Simulation summary

When Zr₂MoSi₂ (221) (space group P4/mbm) is calculated with r2SCAN, the electron work function is 4.0 eV. We ran r2SCAN on B1 ScSb (100) and found that its electron work function is 4.3 eV. When the (314) surface of Sc3TaRu4 (space group I4/mmm) is calculated with r2SCAN, the electron work function is 3.6 eV. We ran r2SCAN+rVV10 on Sc₃CuSi₂ (102) (space group Pnma) and found that its electron work function is 3.2 eV.